Calculated properties

Compound  Symmetry  Theory  Energy by which the lowest direct gap exceeds the band gap with the DD-r2SCANH functional [eV]
NaTaO$_2$  P6$_3$/mmc  DD-r2SCANH with spin-orbit coupling  0.09
Sc$_2$HfO$_4$I$_2$  P$\bar{3}$m1  DD-r2SCANH with spin-orbit coupling  0.47
potassium molybdate(VI)  C2/m  DD-r2SCANH with spin-orbit coupling  0.15
thorite (thorium(IV) silicate)  -  DD-r2SCANH with spin-orbit coupling  0.12
MgSnI$_4$  C2/m  DD-r2SCANH with spin-orbit coupling  0.15
LiSi8BO18  P1  DD-r2SCANH  0.02
NaScTiO4  Pnma  DD-r2SCANH  0.10
β-hafnium nitride bromide  -  DD-r2SCANH with spin-orbit coupling  0.70